Calculated properties

Calculations on GdCuGe in P6₃/mmc with DFT (PBEsol) yield a volume of 19 Å³ per atom.

With SevenNet-l3i5 (machine-learned potential), we obtain for GdCu2P2 in I4/mmm (remark: without LO-TO splitting) a top optical phonon of 338 cm⁻¹.

With PBEsol+DMFT, we obtain for Rh₄NiCu₅ in P3m1 a largest lasting moment of a d shell in the paramagnet of 0.322 μB, a largest instantaneous moment of a d shell of 1.292 μB and a mass enhancement of the quasiparticles of 1.445.

Calculations on TaSbRh₆ in P4/mmm (under uniaxial strain of -3.6% in the [110] direction) with DFT (PBEsol) yield a volume of 14 Å³ per atom.